DFT results

With DFT-HSE06, we obtain for Pb3Zn3WO6(PO4)2 [P321] a net moment of 0.00 μB per atom.
With DFT-HSE06, we obtain for IrPS [Pmn21] a computed band gap of 2.09 eV.
Calculations on Au3In2Sn4 [P3m1] with DFT-r2SCAN yield a bulk modulus of 74 GPa.
Calculations on C15 ScAl2 with DFT-PBE yield a volume of 18.2 Å³ per atom.
With DFT-r2SCAN, we obtain for NbFeBe4 [Cmmm] an energy of formation of -0.14 eV per atom.
With DFT-r2SCAN, we obtain for AgMgPtO4 [Imma] a net moment of 0.00 μB per atom.
With DFT-PBE, we obtain for U4Re7Si6 [Im-3m] a largest atomic moment of 0.24 μB, a magnetisation of 0.04 T, a size of the spin polarisation at Fermi level of 22 % and a lead of parallel spins over the best other order of 2 meV per magnetic atom.
With r²SCAN+U, we obtain for Mn2F5 [C2/m] a largest atomic moment of 4.09 μB, a magnetisation of 0.00 T and a lead of parallel spins over the best other order of -8.4 meV per magnetic atom.
With DFT-r2SCAN, we obtain for Tl2Mn(TeO3)2 [R-3m] a net moment of 0.00 μB per atom.
Calculations on YbAgSb [Pnma] with DFT-r2SCAN yield a bulk modulus of 61 GPa.
With DFT-r2SCAN, we obtain for CsKHgTe2 [I-4m2] a volume of 40.6 Å³ per atom.
With r²SCAN+U, we obtain for iron(II) titanate [P-1] a density of 4.77 g/cm³. Measurements on FeTiO3 (R-3) find a density of 4.72 g/cm³.
With DFT-HSE06, we obtain for CaGeF6 [R-3] a net moment of 0.00 μB per atom.
Calculations on KNi3TeO8 [R-3] with r²SCAN+U yield a density of 4.09 g/cm³ and an energy above competing phases of 52 meV/atom.
Calculations on KCdAs [P4/nmm] with HSEsol yield a net moment of 0.00 μB per atom.
Calculations on NaHfFeH6 [F-43m] with DFT-PBE yield a net moment of 0.00 μB per atom.